Calculated properties

MACE-MPA-0 (machine-learned potential) gives orthorhombic Cs4Ag2CuAuTe4 (Imm2) a bulk modulus of 24 GPa.
HSE06+D3(BJ) predicts that tetragonal Si3GeS8 (I-42m) has a bulk modulus of 39 GPa.
PET-MAD-S 1.6 (machine-learned potential) predicts that rhombohedral Pt5Ag3 (R-3m) has a bulk modulus of 181 GPa.
SevenNet-0 (machine-learned potential) predicts that rhombohedral Ca4Ga2Al (R-3m) has a bulk modulus of 29 GPa.
PBE0-1/3 predicts that Cs3Ga3SbAs2H3 (R3) has a bulk modulus of 32 GPa.
DFT (PBEsol) gives monoclinic Mg4CdZnO6 (C2/m) a bulk modulus of 157 GPa.
DFT (PBEsol) gives trigonal In4P2AsSb (P3m1) a bulk modulus of 56 GPa.
PET-OMAD-S (machine-learned potential) predicts that SrRu2P2 (I4/mmm) has a bulk modulus of 88 GPa.